Rb2MnSnS4 in I-42m; r²SCAN; conduction-band effective mass: 0.58 m_e
rhombohedral Cl1 H6 I1 O2 in R3m, -3% biaxial strain in the (0001) plane, other dimensions held; r²SCAN+D3(BJ); elastic strain energy: 3.774 meV atom⁻¹; direction-averaged in-plane stress σ_ip (positive for tension): -1.563 GPa
tetragonal ordered Hf0.5Zr0.5Zn in P4mm; PBEsol; Θ_D (elastic): 288.8 K
monoclinic Si in C2/m, at 1 GPa; HSE06; calculated E_g (direct): 1.136 eV [lab value: Si (phase not stated) at ambient pressure: smallest direct gap = 3.4 eV (4.2 K, at Γ point)]